We ran rev-vdW-DF2 on TaCp(CO)3 adsorbed on N-terminated ε-TaN(10-11) (remark: some starts fell apart, so it may be short-lived) and found that its shortest Ta–N bond length between adsorbate and surface is 2.19 angstrom, its shortest adsorbate-surface Ta-Ta bond length is 2.82 angstrom, its shortest C–Ta bond length between adsorbate and surface is 2.18 angstrom, its shortest O–Ta bond length between adsorbate and surface is 2.03 angstrom, its longest Ta–C bond in the adsorbed species is 2.40 angstrom and its largest C-C bond length inside the adsorbate is 1.43 angstrom.